Computed values

(benzene)(1,3-cyclohexadiene)ruthenium adsorbed on amorphous SiO2 with 4.1 Si-CH3 per nm² (coverage 0.69 per nm², intact) was studied in r2SCAN+rVV10 (remark: one small patch, and a learned potential made the glass), where its deformation energy of the substrate equals 0.01 eV, its adsorbate strain energy (distortion/interaction analysis) equals 0.01 eV, its interaction energy (E_int) of the distorted fragments, adsorbate and surface equals -0.61 eV and its E_ads,nl (nonlocal dispersion part of the adsorption energy) equals -0.43 eV.
Within r2SCAN+rVV10, NH₃ adsorbed on W(110)-(2×1)-O with 0.5 ML O in threefold hollows (coverage 0.88 per nm², intact) is found to have a deformation energy of the substrate of 0.26 eV, an adsorbate strain energy (distortion/interaction analysis) of 0.01 eV, an interaction energy (E_int) of the distorted fragments, adsorbate and surface of -1.47 eV, an E_ads,nl (nonlocal dispersion part of the adsorption energy) of -0.19 eV, a zero-point energy change upon adsorption (ΔZPE) of 0.13 eV and a highest harmonic ν̃ of the adsorbate of 3540 1/cm.